DFT-r2SCAN run on TlYS2 in #166, neutral sulfur vacancy defect, 28-atom simulation cell finished: mean outward NN displacement Δr around the defect = 0.144 angstrom, max. displacement of host atoms = 0.328 angstrom
DFT-PBE run on GaAl6P5As2 in #160, neutral arsenic-on-phosphorus antisite (site 1 of 5), 42-atom simulation cell finished: mean outward NN displacement Δr around the defect = 0.063 angstrom, max. displacement of host atoms = 0.064 angstrom
DFT-PBEsol run on CaMn2Sb2 in #164, neutral calcium-on-antimony antisite, -2.4% biaxial epitaxial strain on (0001) (ordered-phase indexing), 30-atom simulation cell finished: mean outward NN displacement Δr around the defect = -0.313 angstrom, max. displacement of host atoms = 0.569 angstrom
DFT-PBE run on Pb3ZrTi2O9 in #25, neutral lead vacancy defect (site 2 of 2), 30-atom simulation cell finished: mean outward NN displacement Δr around the defect = 0.168 angstrom, max. displacement of host atoms = 0.599 angstrom